[r²SCAN] low-density amorphous InGaZnO₄ (5.53 g/cm³), O atom (bonded to 1 In, 1 Ga and 2 Zn; 3.82 Å from the defect) at interstitial H (charge -1; as H on metal; nearest metals Zn at 1.7 Å, Zn at 1.9 Å, Zn at 2.1 Å, Ga at 2.7 Å and Zn at 2.7 Å) (remark: such values missed their lab check; a learned potential made the glass; usually not the lowest form at this charge): quadrupole coupling C_Q of ¹⁷O = -2.21 MHz, field-gradient asymmetry η = 0.74